Simulation summary

Within r²SCAN on r²SCAN+rVV10 geometries, a C atom (in C12H33HfN4; bonded to 3 H and N; C-N 1.46 Å; one of 3 alike) of reacted Hf(NEtMe)4 (turned into C12H33HfN4 (with H from the slab, on Hf and O)) on hydroxylated (-111) facet of m-HfO2 bearing 2.3 terminal and 2.3 bridging OH groups plus 2.3 adsorbed H2O per nm² (coverage 0.76 × 10¹⁴ cm⁻²) (remark: other products may be lower) is found to have a Bader charge of C (ground state) of 0.41 e, a Bader charge of C (with the core hole, counting its charge) of -0.76 e, an adsorbate's gain of Bader electrons with the core hole (which overstates the charge transfer) of 0.14 and a range of the initial-state C 1s shifts over the like atoms (highest less lowest) of 0.23 eV. A C atom (in a molecule with no bond to the surface; bonded to H, C and 2 Co) of intact adsorbed dicobalt hexacarbonyl tert-butylacetylene on β-Si3N4(0001) with 6.0 NH2 and 6.0 NH per nm² (coverage 0.67 per nm²) was studied in r²SCAN on r²SCAN+rVV10 geometries, where its Bader charge of C (ground state) equals -0.27 e.